rhombohedral Zr2PSe2 (R-3m) by r2SCAN meta-GGA -> crystallographic density Dx 5.34 g cm⁻³, decomposition energy (negative if stable) 8 meV/atom, atomisation energy per atom 5.53 eV per atom, electronic density of states at the Fermi level N(EF) 0.31 per eV per atom
tetragonal sodium aluminum selenide (NaAlSe2) (I4/mcm) by r2SCAN meta-GGA -> crystallographic density Dx 3.73 g cm⁻³, decomposition energy (negative if stable) 24 meV/atom, atomisation energy per atom 3.64 eV per atom
big-cube Zr4Cu2O by r2SCAN meta-GGA -> crystallographic density Dx 7.31 g cm⁻³, decomposition energy (negative if stable) -26 meV/atom, atomisation energy per atom 5.75 eV per atom, electronic density of states at the Fermi level N(EF) 0.57 per eV per atom
NaCaSi4 (R3m) by r2SCAN meta-GGA -> crystallographic density Dx 2.19 g cm⁻³, decomposition energy (negative if stable) 48 meV/atom, atomisation energy per atom 3.83 eV per atom, electronic density of states at the Fermi level N(EF) 0.27 per eV per atom
Co7ZnSi16 (Fm-3m) by r2SCAN meta-GGA -> crystallographic density Dx 5.01 g cm⁻³, decomposition energy (negative if stable) 37 meV/atom, atomisation energy per atom 4.87 eV per atom, electronic density of states at the Fermi level N(EF) 0.21 per eV per atom
umangite (Cu3Se2) by r2SCAN+rVV10 -> crystallographic density Dx 6.78 g cm⁻³, decomposition energy (negative if stable) -31 meV/atom, atomisation energy per atom 3.74 eV per atom, electronic density of states at the Fermi level N(EF) 0.79 per eV per atom; vs expt.: density = 6.604 g/cm³ (umangite, X-ray density)
tetragonal potassium mercury oxide (K2HgO2) (I4/mmm) by r2SCAN+rVV10 -> crystallographic density Dx 5.00 g cm⁻³, decomposition energy (negative if stable) -220 meV/atom, atomisation energy per atom 2.88 eV per atom
monoclinic chromium selenide (Cr5Se8) (C2/m) by optB88-vdW -> crystallographic density Dx 5.75 g cm⁻³, decomposition energy (negative if stable) 18 meV/atom, electronic density of states at the Fermi level N(EF) 0.31 per eV per atom
ScCoNiSn (F-43m) by r2SCAN meta-GGA -> crystallographic density Dx 7.69 g cm⁻³, decomposition energy (negative if stable) 22 meV/atom, atomisation energy per atom 4.63 eV per atom, electronic density of states at the Fermi level N(EF) 0.23 per eV per atom
PtTe2 (P-3m1) by rev-vdW-DF2 -> crystallographic density Dx 9.93 g cm⁻³, decomposition energy (negative if stable) -72 meV/atom, electronic density of states at the Fermi level N(EF) 0.46 per eV per atom; vs expt.: density = 9.8 g/cm³ (CdI2 type, single crystal, slightly Pt-deficient, trace S, hydrostatic weighing)
triclinic lithium silver tantalum oxide (Li8AgTa7O24) (P1) by r2SCAN meta-GGA -> crystallographic density Dx 7.18 g cm⁻³, decomposition energy (negative if stable) 163 meV/atom, atomisation energy per atom 5.99 eV per atom
Ga4GeSb2Te (I-42m) by r2SCAN meta-GGA -> crystallographic density Dx 5.42 g cm⁻³, decomposition energy (negative if stable) 5 meV/atom, atomisation energy per atom 3.06 eV per atom
Y15Ag16RhSe32 (P1) by HSE06 hybrid DFT -> crystallographic density Dx 5.98 g cm⁻³, decomposition energy (negative if stable) 25 meV/atom
orthorhombic Dy4Sb3Se (Cmmm) by r2SCAN meta-GGA -> crystallographic density Dx 8.07 g cm⁻³, decomposition energy (negative if stable) 5 meV/atom, electronic density of states at the Fermi level N(EF) 0.23 per eV per atom
rhombohedral NbSe7F48 (R-3) by r2SCAN meta-GGA -> crystallographic density Dx 3.21 g cm⁻³, decomposition energy (negative if stable) 27 meV/atom, atomisation energy per atom 3.06 eV per atom
Sm3AgN (Imma) by r2SCAN meta-GGA -> crystallographic density Dx 8.16 g cm⁻³, decomposition energy (negative if stable) -16 meV/atom, electronic density of states at the Fermi level N(EF) 0.70 per eV per atom
tetragonal silver mercury gallium selenide (AgHg2GaSe4) (I-42m) by r2SCAN+rVV10 -> crystallographic density Dx 6.95 g cm⁻³, decomposition energy (negative if stable) 14 meV/atom, atomisation energy per atom 2.67 eV per atom
Fe3CoIn (Cm) by r2SCAN meta-GGA -> crystallographic density Dx 8.46 g cm⁻³, decomposition energy (negative if stable) 175 meV/atom, atomisation energy per atom 4.15 eV per atom, electronic density of states at the Fermi level N(EF) 0.49 per eV per atom
triclinic mercury indium telluride (HgIn6Te4) (P-1) by r2SCAN+rVV10 -> crystallographic density Dx 6.95 g cm⁻³, decomposition energy (negative if stable) 98 meV/atom, atomisation energy per atom 2.65 eV per atom, electronic density of states at the Fermi level N(EF) 0.31 per eV per atom
triclinic disodium calcium diphosphate (Na2CaP2O7) (P-1) by r2SCAN meta-GGA -> crystallographic density Dx 2.74 g cm⁻³, decomposition energy (negative if stable) 1 meV/atom, atomisation energy per atom 5.26 eV per atom
chalcopyrite CuBSe2 by r2SCAN meta-GGA -> crystallographic density Dx 5.71 g cm⁻³, decomposition energy (negative if stable) 42 meV/atom, atomisation energy per atom 3.97 eV per atom
Cu2CdSnTeS3 (Cm) by r2SCAN+rVV10 -> crystallographic density Dx 5.28 g cm⁻³, decomposition energy (negative if stable) 39 meV/atom, atomisation energy per atom 3.53 eV per atom
monoclinic Bi3SbTe2 (C2/c) by r2SCAN+rVV10 -> crystallographic density Dx 8.52 g cm⁻³, decomposition energy (negative if stable) 105 meV/atom, atomisation energy per atom 2.63 eV per atom, electronic density of states at the Fermi level N(EF) 0.64 per eV per atom
Gd2NiRh (Pmc21) by r2SCAN meta-GGA -> crystallographic density Dx 9.42 g cm⁻³, decomposition energy (negative if stable) 16 meV/atom, atomisation energy per atom 5.08 eV per atom, electronic density of states at the Fermi level N(EF) 0.53 per eV per atom